Computed values

| Crystal | System | Theory | Remark | Result |
|---|---|---|---|---|
| a-InGaZnO<sub>4</sub> at a low density of 5.53 g/cm³ | O atom (neighbours Ga at 1.91 Å (which has 5 O), Zn at 2.01 Å (4 O), Zn at 2.03 Å (4 O), Zn at 2.19 Å (5 O)), pristine, quenched model 5, 1 eV broadening, energies calibrated against the measured ZnO peak | LAK with a full core hole on r2SCAN geometries | such values missed their lab check; a learned potential made the glass | O K-edge XANES onset energy at σ = 0.25 Mb 532.04 eV; O K-edge XAS centroid (528–548 eV) 538.40 eV; position of the 1st of 5 absorption peaks at the O K edge 534.4 eV; position of the 2nd of 5 oxygen K-edge absorption peaks 537.0 eV; E<sub>peak</sub> (O K-edge absorption, peak 3 of 5) 540.5 eV; energy of the 4th of 5 peaks in the oxygen K-edge X-ray absorption spectrum 545.0 eV |
| amorphous In-Ga-Zn-O (In:Ga:Zn = 4:2:3) | O atom (neighbours Ga at 1.85 Å (which has 5 O), Zn at 1.89 Å (4 O), Ga at 1.89 Å (4 O)), pristine, quenched model 6, 1 eV broadening, energies calibrated against the measured ZnO peak | r2SCAN with a full core hole | such values missed their lab check; a learned potential made the glass | O K-edge XANES onset energy at σ = 0.25 Mb 532.64 eV; O K-edge XAS centroid (528–548 eV) 538.69 eV; position of the 1st of 2 absorption peaks at the O K edge 535.1 eV; position of the 2nd of 2 oxygen K-edge absorption peaks 538.2 eV |
| indium gallium oxide (amorphous, 1 In per 2 Ga) | O atom (neighbours Ga at 1.88 Å (which has 5 O), Ga at 1.90 Å (4 O), Ga at 1.92 Å (4 O)), pristine, quenched model 4, 1 eV broadening, energies calibrated against the measured ZnO peak | r2SCAN with half a core hole | such values missed their lab check; a learned potential made the glass | O K-edge XANES onset energy at σ = 0.25 Mb 532.76 eV; O K-edge XAS centroid (528–548 eV) 539.04 eV; position of the 1st of 4 absorption peaks at the O K edge 535.4 eV; position of the 2nd of 4 oxygen K-edge absorption peaks 536.9 eV; E<sub>peak</sub> (O K-edge absorption, peak 3 of 4) 539.7 eV; energy of the 4th of 4 peaks in the oxygen K-edge X-ray absorption spectrum 544.2 eV |
| gallium zinc oxide (amorphous, 1 Ga per 1 Zn) | O atom (neighbours Zn at 1.84 Å (which has 4 O), Zn at 1.85 Å (4 O), Zn at 1.94 Å (4 O)), pristine, quenched model 1, 1 eV broadening, energies calibrated against the measured ZnO peak | r2SCAN with half a core hole | such values missed their lab check; a learned potential made the glass | O K-edge XANES onset energy at σ = 0.25 Mb 531.65 eV; O K-edge XAS centroid (528–548 eV) 538.87 eV; position of the 1st of 4 absorption peaks at the O K edge 537.5 eV; position of the 2nd of 4 oxygen K-edge absorption peaks 539.2 eV; E<sub>peak</sub> (O K-edge absorption, peak 3 of 4) 541.7 eV; energy of the 4th of 4 peaks in the oxygen K-edge X-ray absorption spectrum 544.6 eV |